1. CsYIn₂Br₆ (#146): LDA (remark: doubtful: it relaxed to a cell whose proportions differ from the given one's by over 8%) effective mass of electrons 1.00 m0
2. YSc₂AlInN₅ (#8): r2SCAN+D3(BJ) effective mass of electrons 0.44 m0
3. Pb₄SSe₂Te (#99): PBEsol (remark: doubtful) effective mass of electrons 0.28 m0
4. Ba₄CaBi₂O₂ (#123): MS1 (remark: doubtful: the gap is so narrow that the bands may be inverted) effective mass of electrons 0.11 m0
5. HgGa₄P₄S (#160): AM05 effective mass of electrons 0.11 m0
6. NaLiCd₂I₆ (#8): PBEsol+D3 effective mass of electrons 0.30 m0
7. LuInV2O8 (I-4): BEEF-vdW (remark: doubtful) effective mass of electrons 1.49 m0
8. MgGeO₃ (#11): rVV10 effective mass of electrons 0.35 m0